Crystal; Space group; Case; Functional; Remark; Result
C8H7SbTe2; P2_1; (001) plane strained biaxially by -1%; r2SCAN+D3(BJ); -; "distance from Sb to its farthest first-shell neighbor 1.777 Å; ε_zz (z normal to the (001) plane) 1.429 %"
Cs2LiCoI6; P-3m1; -; WC; doubtful; average electron effective mass 0.98 m₀
SnPt4S10; C2/m; under 3 GPa pressure; HSE06+D3(BJ); -; calculated VBM–CBM gap 0.98 eV
Ta5V3N6; C2/m; -; DFT-PBEsol; -; "near-Fermi-level density of states (DOS, window half-width ≈ 0.4 eV) 0.448 states/eV per atom; isotropic shear modulus μ (Hill approximation) 166.1 GPa; aggregate Young's modulus Y (VRH) 423.6 GPa; Poisson's ratio ν_H in the Hill approximation 0.275; polycrystalline longitudinal sound velocity 6.523 km s⁻¹; v_t (polycrystal) 3.633 km s⁻¹"